Calculated properties

1. gold lithium antimonide (Au2LiSb) (P4/mmm): DFT (PBEsol) volume 18.2 Å³ per atom